monoclinic MgV₂O₆ in C2/m, under uniaxial strain of -2.4% in the [100] direction | HSE06 (remark: doubtful: a label or description may not fit the structure that was computed) | computed minimum direct band gap 4.313 eV
rock-salt PbSe in Fm-3m, at 6 GPa | HSE06 | computed minimum direct band gap 0.380 eV; vs experimental value: PbSe (rocksalt, Fm-3m) at ambient pressure: smallest direct gap 0.29 eV (300 K, direct)